* CuPt-ordered In0.5Ga0.5As in R3m: PET-OMat-S (machine-learned potential) softest optical mode frequency at q = 0 (negative if unstable) 41.77 cm^-1
* PbGe11 in P3m1: r2SCAN softest optical mode frequency at q = 0 (negative if unstable) 28.19 cm^-1
* rhombohedral ordered FeSn0.25Si0.75 in R3: SevenNet-0 (machine-learned potential) softest optical mode frequency at q = 0 (negative if unstable) 114.6 cm^-1
* tetragonal YTaO4 in P-4m2: MACE-MPA-0 (machine-learned potential) softest optical mode frequency at q = 0 (negative if unstable) -146.8 cm^-1
* tetragonal Y2GaN3 in I4/mmm: r2SCAN softest optical mode frequency at q = 0 (negative if unstable) -250.2 cm^-1
* cubic GaN, uniaxially strained by +0.5% along [111]: GFN1-xTB (tight binding) softest optical mode frequency at q = 0 (negative if unstable) 405.7 cm^-1
* orthorhombic Ti2CdPb in Pmmm, under biaxial strain of -0.75% in the (001) plane: WC softest optical mode frequency at q = 0 (negative if unstable) 74.82 cm^-1
* tetragonal NaAlSi in P4/nmm, (001) biaxial strain, ε_∥ = +2.25%, ε_⊥ = 0: PBEsol softest optical mode frequency at q = 0 (negative if unstable) 103.9 cm^-1
* rhombohedral RbLaS2 in R-3m, under biaxial strain of -1% in the (0001) plane: PBE softest optical mode frequency at q = 0 (negative if unstable) 64.42 cm^-1
* AlBN2 in P3m1, +0.75% shear strain between [1-100] and [11-20]: PET-MAD-S 1.6 (machine-learned potential) softest optical mode frequency at q = 0 (negative if unstable) 317.7 cm^-1
* Sn5STe4 in I4/mmm: AM05 softest optical mode frequency at q = 0 (negative if unstable) -88.98 cm^-1
* Ba2Bi2Te5 in P-3m1: rVV10 softest optical mode frequency at q = 0 (negative if unstable) -41.72 cm^-1
* cubic HgSO4 in F-43m: LDA softest optical mode frequency at q = 0 (negative if unstable) -158.6 cm^-1
* Zn2PI in P-6m2, at 0.5 GPa: revPBE softest optical mode frequency at q = 0 (negative if unstable) 35.70 cm^-1
* CdZnHg2Te4 in P-42m, +1% uniaxial strain along [001]: LDA softest optical mode frequency at q = 0 (negative if unstable) 20.59 cm^-1
* Ti2SiGe in C2/m: r2SCAN softest optical mode frequency at q = 0 (negative if unstable) -26.23 cm^-1
* tetragonal PbCuPF in P4/mmm: PBEsol softest optical mode frequency at q = 0 (negative if unstable) -115.3 cm^-1
* HfPt2Se6 in C2/m: PBE+D3(BJ) softest optical mode frequency at q = 0 (negative if unstable) -47.28 cm^-1
* Cd2ZnBr6 in P-3m1: PBE+D3(BJ) softest optical mode frequency at q = 0 (negative if unstable) 14.68 cm^-1
* CdTiPAs in R3m, -2% biaxial strain in the (0001) plane: PBEsol softest optical mode frequency at q = 0 (negative if unstable) 45.44 cm^-1
* In4AlSb4As in Imm2: PET-OMat-S (machine-learned potential) softest optical mode frequency at q = 0 (negative if unstable) 33.52 cm^-1
* tetragonal KLiTe in P4/nmm, under biaxial strain of -1% in the (001) plane: PBEsol softest optical mode frequency at q = 0 (negative if unstable) 67.19 cm^-1
* trigonal RbAu3Se2 in P-3m1, uniaxially strained by -0.75% along [0001]: PBE softest optical mode frequency at q = 0 (negative if unstable) 25.82 cm^-1, average ε_∞ 5.667, polarization-averaged long-wavelength refractive index 2.381, Δn (n_e − n_o) -0.431
* tetragonal Sr4As2O in I4/mmm, uniaxially strained by -1.5% along [110]: PBEsol softest optical mode frequency at q = 0 (negative if unstable) -35.70 cm^-1
* InGaSb2 in P3m1, +2% biaxial strain in the (0001) plane, other dimensions held: WC softest optical mode frequency at q = 0 (negative if unstable) 33.91 cm^-1
* orthorhombic BaTiO2S in Pmm2, under biaxial strain of -0.8% in the (010) plane: MACE-MPA-0+D3(BJ) (machine-learned potential) softest optical mode frequency at q = 0 (negative if unstable) -69.25 cm^-1
* wurtzite CuCl, under biaxial strain of -3% in the (0001) plane: LDA softest optical mode frequency at q = 0 (negative if unstable) 33.64 cm^-1
* rhombohedral ordered K0.5Na0.5I in R-3m, under biaxial strain of -1.5% in the (0001) plane: PBEsol softest optical mode frequency at q = 0 (negative if unstable) 52.59 cm^-1
* tetragonal CsScHf2O6 in P4/mmm: PBE softest optical mode frequency at q = 0 (negative if unstable) -263.7 cm^-1
* GaAl2Sb3 in I-4m2: PBEsol softest optical mode frequency at q = 0 (negative if unstable) 53.30 cm^-1
* O3-NaRuO2: PBE softest optical mode frequency at q = 0 (negative if unstable) 172.3 cm^-1
* Sc2YN3 in P-3m1: SevenNet-0 (machine-learned potential) softest optical mode frequency at q = 0 (negative if unstable) 82.70 cm^-1